Computed values

In-Ga-Zn oxide (amorphous, 1:2:1 metal atomic ratio), O atom (bonded to 2 Ga and 1 Zn; 3.23 Å from the defect) at an O vacancy holding two H (charge +2; as one H on metal and a hydroxyl; the missing O was bonded to 2 Ga and 1 Zn; nearest metals Ga at 1.6 Å, Zn at 2.7 Å, Ga at 2.8 Å, Ga at 2.8 Å and Ga at 3.1 Å) | HSE06 on r2SCAN geometries (remark: such values missed their lab check; a learned potential made the glass) | ¹⁷O NMR quadrupolar coupling parameter C_Q 5.59 MHz
orthorhombic Sb2Se3 in Pnma, Cr on Sb's site, on the 4c site with 5 Se neighbours at a mean 2.84 Å | DD-RSH-CAM (remark: this charge state isn't settled) | shortest Cr–Se separation, defect charge 0 2.45 angstrom | magnitude of the Cr displacement from its lattice site for defect charge 0 0.35 angstrom | shortest Cr–Se separation, defect charge -1 2.66 angstrom | magnitude of the Cr displacement from its lattice site for defect charge -1 0.24 angstrom
Al-substituted rutile TiO$_{2}$ (8-f.u. supercell, 2 Al_Ti, 1 oxygen vacancy), film orientation: (110), in-plane lattice: clamped to MoO$_{2}$, space group: P1, configuration: lowest in energy found | r2SCAN+rVV10 (remark: not checked against measurements; the film keeps a shear from its dopants' order) | film in-plane strain set through the basal cell parameter (positive in tension) 6.94 % | in-plane strain ε$_{c}$ imposed through lattice constant c (tensile > 0) -5.85 %
monoclinic hafnium(IV) oxide in P2$_{1}$/c, $\mathrm{W_{Hf}}$-$\mathrm{V_{O}}$, on a 3-coordinated O (⟨O–Hf⟩ = 2.08 Å), M = 2 μB (q = +2) and 1 μB (q = +1), metastable structure at q = +2, +1 | DFT-HSE06 (remark: such values missed their lab check) | FWHM at 0 K of the luminescence from electron capture by a centre of charge +2 0.45 eV
C vacancy with added 3 H near the interface of nitrided SiO2 on the polar faces of 4H-SiC, interface 1, nitrided SiO$_{2}$ against the Si face ((0001)) of 4H-SiC, 3.8 Å into the 4H-SiC | DFT-HSE06 (remark: one site in one model) | total spin magnetisation in charge state +2 1 μB | peak single-atom spin from Hirshfeld population analysis, on Si, in the +2 charge state 0.25 μB
fluorinated bixbyite In$_{2}$O$_{3}$(111) surface (3.4 bridging F/nm²), surface In atom (bonded to 4 O and F, and to Cl of the adsorbate; 1.2 Å below the adsorbate-free surface's top heavy atom) beside reacted SiMe3Cl (split into C3H9FSi (with F from the slab, with no bond to the surface) and Cl (on In)), coverage 0.56 × 10¹⁴ cm⁻² | r2SCAN on r2SCAN+rVV10 geometries (remark: other products may be lower) | Bader charge on In in the ground state 1.93 e | Bader charge on core-ionised In, counting the hole's positive charge 2.34 e
TaN in P-62m, dissolved In, rich limits set by the pure elements or spontaneous vacancies, ignoring other compounds | RPBE on r2SCAN geometries (remark: the same calculation in r2SCAN missed its lab check; may not be converged with the cell's size; this route is in doubt) | Q (V_Ta mechanism, equilibrium, Ta-rich, from the most stable site) 6.60 eV | equilibrium E$_{a}$ for Ta-vacancy-assisted diffusion from the ground-state site, N-rich 4.63 eV
isolated Ag atom dissolved in bond-switching-generated amorphous SiO$_{2}$ of standard density, charge state +1, averaged over cells | DD-PBE0 on r2SCAN geometries (remark: not checked against measurements; the glass is a bond-switching model) | ΔE‡ for 10 Å migration from the lowest-energy site 0.48 eV
gallium mononitride (GaN), $\mathrm{S_{N}}$-$\mathrm{V_{N}}$, total magnetic moment 1 μB for q = +1 and 0 μB for q = 0 | HISS + one-dimensional multiphonon theory with HSE06 coupling (remark: such values missed their lab check badly, and real capture can be far faster) | σ$_{n}$ (direct multiphonon, 300 K, q = +1) 8.8e-15 cm²
clean aluminum (111) surface, ordered monolayer of C6H6O (R-OH → RO* + ½ H2, R = phenyl) | optB88-vdW on rev-vdW-DF2 geometries (remark: this kind of calculation missed its lab check) | most favourable monolayer density in terms of energy per molecule (of 3.63, 4.15 and 4.84) 4.84 molecules/nm²
first transition state of Si-O bond breaking in the aqueous etching of SiO$_{2}$ by H$_{3}$PO$_{4}$ (modeled with the Si(OH)$_{3}$-OSi(OH)$_{2}$F cluster), 3 further explicit waters, etchant at 1 mol/L, associative path; at this point: Si-O forms and 2 H transfers | B3LYP-D4/C-PCM | internuclear distance of the scissile Si–O bond to the leaving group 1.635 angstrom | absolute value of the imaginary frequency 136 cm⁻¹ | incipient Si–O bond length 2.205 angstrom | angle between the incoming and leaving groups at the reaction center 85 °
low-density amorphous InGaZnO$_{4}$ (5.24 g/cm³), O atom (bonded to 2 In, 1 Ga and 1 Zn; 3.09 Å from the defect) at an O vacancy with one H 3.9 Å away (charge -1; as H on metal; the missing O was bonded to 2 In and 1 Ga; the metals nearest to the vacant site are In at 1.6 Å, In at 2.0 Å, In at 2.9 Å, In at 3.5 Å and Ga at 3.5 Å) | HSE06 on r2SCAN geometries (remark: such values missed their lab check; a learned potential made the glass; metals trap two of the electrons, and in HSE06 such forms are almost never as stable as charge +1) | ¹⁷O NMR quadrupolar coupling parameter C_Q 2.00 MHz
amorphous Ti$_{42}$C$_{17}$N$_{41}$ with one Ti atom replaced by Cu, arithmetic mean over sites | PBEsol on r2SCAN geometries (remark: not checked against measurements; a learned potential made the glass; some hops differ from the host atom's; only 2 sites gave a value; sites were chosen for an easy hop of the host's atom) | solute–vacancy binding energy for an adjacent Ti vacancy (positive = attraction) 0.17 eV
CH3O adsorbed on Mo(321) precovered with 1.2 C6H6 per nm², 1.67 nm² cell | optB88-vdW//rev-vdW-DF2 (remark: the same calculation in rev-vdW-DF2 missed its lab check on clean surfaces) | formation energy referenced to gas-phase CH$_{4}$, H$_{2}$O and H$_{2}$ -0.92 eV
α-quartz germanium(IV) oxide in P3$_{1}$21, $\mathrm{F_{O}}$-$\mathrm{F_{O}}$, charge -1, spin 1/2, about C1 symmetry, nucleus: Ge with 3 O at 1.81 to 1.82 Å and 1 Ge at 2.67 Å, 2.67 Å from the atom with the most spin | DFT-HSE06 (remark: this charge is never the stable one; the isotropic part lacks core polarization) | isotropic ⁷³Ge hyperfine constant -636 MHz | ⁷³Ge axial hyperfine parameter b (defined by A∥ = a + 2b) -8.87 MHz
gallium aluminum phosphide (GaAl$_{3}$P$_{4}$) in P-43m, $\mathrm{Fe_{i}}$, chemically ordered alloy | DFT-HSE06 (remark: a lower state may be missing; this method missed its lab check) | q$_{max}$ (stable charge states) 2 e | minimum stable charge q$_{min}$ 0.00 e
SiH$_{2}$Br$_{2}$ adsorbed on a Si-terminated ZrSi$_{2}$(021) slab (axes c < a < b) | detailed balance with unit sticking on r2SCAN+rVV10//rev-vdW-DF2 (remark: the same calculation in rev-vdW-DF2 missed its lab check on binding energies) | log10(k$_{des}$/s⁻¹) at 200 °C 11.7 | log10(k$_{des}$/s⁻¹) at 300 °C 12.5 | log10(k$_{des}$/s⁻¹) at 400 °C 13.0
Si_i in amorphous Ni$_{50}$Ta$_{50}$, geometry-optimized from the largest cavities, site average | PBEsol on r2SCAN geometries (remark: the same calculation in r2SCAN missed its lab check; a learned potential made the glass; other atoms move most in some hops; single hops understate the barrier to diffusion) | minimum single-hop barrier 1.13 eV
F- and NH-containing amorphous Si$_{3}$N$_{4}$ after atomic rearrangement, recoil ejection of Si from the surface, Si atom 1.73 Å below the topmost atom, with 4 Si-N bonds to the surface, 18.44 eV recoil along the outward surface normal, 1.16 nm² cell, 0 K, single trajectory | r2SCAN molecular dynamics (remark: a learned potential made the glass) | peak magnitude of the restoring force acting on the Si recoil 11.62 eV/Å | silicon height increase Δh at peak force 0.62 angstrom | ejection angle from the surface normal as the Si clears the surface 51 ° | tangential kinetic energy of the silicon atom as it breaks free of the surface 0.69 eV | kinetic energy of the substrate when Si clears the surface 2.03 eV | max. displacement in the slab as the Si gets clear 1.16 angstrom
wurtzite AlN with Si on 8.33% of the cation sites and C on 8.33% of the anion sites, σ = 0, Al$_{44}$Si$_{4}$C$_{4}$N$_{44}$ SQS (one configuration), homogeneous P reversal, wurtzite → h-BN-like → inverted wurtzite | DFT-PBEsol (remark: the same calculation in r2SCAN+rVV10 missed its lab check; real films switch at far lower fields) | theoretical intrinsic coercivity from the steepest slope of the polarization-reversal path, forward 27.3 MV/cm | backward intrinsic coercive field (maximum-slope estimate from the switching path) 27.5 MV/cm
(110) surface of diamond covered with hydrogen except at the reaction site, reaction BH3(g) → BH2* + H* (dissociative adsorption) at two bonded surface atoms (bare C and bare C), cell cross-section 1.07 nm² parallel to the surface | transition-state theory on ωB97M-V//r2SCAN+rVV10 (remark: r2SCAN+rVV10 missed its lab check on barriers) | log10 of the rate constant in s⁻¹ from the adsorbed state at 900 °C 12.4 | log10 of the rate constant in s⁻¹ from the adsorbed state at 1100 °C 12.5
H-terminated Ge(111) (one H per surface Ge atom), etch step (*Ge)SiH(OH)2 + HF(g) → *GeH + SiHF(OH)2(g) (HF breaking the last Si-Ge back bond), computational cell spanning 1.25 nm² in the surface plane | HSE06-D3(BJ)//r2SCAN+rVV10 (remark: r2SCAN+rVV10 missed its lab check on barriers) | activation energy from the adsorbed state 1.60 eV | ΔE$_{TS}$ vs. isolated reactants 1.16 eV | transition-state energy relative to the adsorbed products 2.37 eV
Nb at the fcc Ir Σ5 (210)[001] symmetric tilt GB, 0.83 nm² per solute atom | DFT-PBEsol (remark: only its sign in r2SCAN was checked against measurements; the fracture surfaces are metastable) | change in ideal work of separation per segregant atom, Rice-Wang thermodynamic model, segregant remaining at its as-fractured site (negative if embrittling) 0.23 eV
the reaction NH3* → NH2* + H* on Al/Ni-terminated NiAl(110) precovered with 6.4 NH per nm², 0.94 nm² cell | RPBE//rev-vdW-DF2 (remark: the surface itself rearranges) | activation energy from the adsorbed reactant 1.14 eV